Calculated properties

CHCC* → CH* + C2* on Cu(111) by harmonic transition-state theory on optB88-vdW//rev-vdW-DF2 (remark: the same calculation in rev-vdW-DF2 missed its lab check on barriers) => log10 of the forward rate constant in s⁻¹ (200 °C) -5.9, log10 of the forward rate constant in s⁻¹ (300 °C) -2.6, log10 of the forward rate constant in s⁻¹ (400 °C) -0.3, log10 of the backward rate constant in s⁻¹ (300 °C, per site at unit coverages) 6.7
single Co adatom on F-terminated Si(111) (one F per surface Si atom) by PBEsol (remark: the same calculation in r2SCAN+rVV10 missed its lab check on barriers; the adatom is metastable, as it's lower once it enters or rearranges the surface; it may sink or react before it hops; it lies within the top layers, so is no ordinary adatom; an idealized termination) => hopping diffusion barrier in the easiest direction 1.550 eV